Computed values

Crystal, Functional, Remark, Electron barrier height [eV], Hole barrier height [eV]
ML MoSe2 supported on NbSe2, r2SCAN+rVV10 with HSE06 band edges, "this method failed a lab check: a barrier's change between two contacts, against spectra", 1.64, 0.160
In (001) [I4/mmm]/AlN (11-20) [P6_3mc], r2SCAN+rVV10 with HSE06 band edges, this method failed a lab check: a barrier's change between two metals on one substrate, 2.43, 3.22
CdS (000-1) with a C49-TiSi2 overlayer, r2SCAN with HSE06 band edges, this method failed a lab check: a barrier's change between two contacts on one III–V crystal; this method failed a lab check: a barrier's change between two nitrides or other such compounds on Si or Ge, 0.462, 1.70
Cmcm NiB(010) on P63/mmc InSe(0001), r2SCAN+rVV10 with HSE06 band edges, this method failed a lab check: a barrier's change between two metals on one substrate, 0.0300, 1.09
Fm-3m HfN(100) on Fm-3m Xe(100), r2SCAN+rVV10 with HSE06 band edges, this method failed a lab check: a barrier's change between two metals on one substrate, 0.723, 6.25
Pd3Sn (100) [Pm-3m]/CuAlTe2 (001) [I-42d], r2SCAN+rVV10 with HSE06 band edges, this method failed a lab check: a barrier's change between two metals on one substrate, 1.64, 0.475
YCu5 (0001) [P6/mmm]/Mg3Sb2 (10-11) [P-3m1], r2SCAN+rVV10 with HSE06 band edges, this method failed a lab check: a barrier's change between two metals on one substrate, 0.0555, 0.462
"YB6 (110) [Pm-3m]/KMgF3 (110) [Pm-3m], lattice match 2", r2SCAN+rVV10 with HSE06 band edges, this method failed a lab check: a barrier's change between two metals on one substrate, 2.63, 7.16
ML WS2 supported on Ir (110), r2SCAN+rVV10 with HSE06 band edges, "this method failed a lab check: a barrier's change between two contacts, against spectra", 0.984, 1.08
Al (100) [Fm-3m]/SrSnO3 (010) [Pnma], r2SCAN+rVV10 with HSE06 band edges, this method failed a lab check: a barrier's change between two metals on one substrate, -0.0656, 3.64
CdSe (0001) with a Nb overlayer, r2SCAN with HSE06 band edges, this method failed a lab check: a barrier's change between two contacts on one III–V crystal; this method failed a lab check: a barrier's change between two nitrides or other such compounds on Si or Ge, -0.376, 1.79
Ga2AsSb (110) with a NiSi overlayer, r2SCAN with HSE06 band edges, this method failed a lab check: a barrier's change between two contacts on one III–V crystal; this method failed a lab check: a barrier's change between two nitrides or other such compounds on Si or Ge, 0.0183, 0.393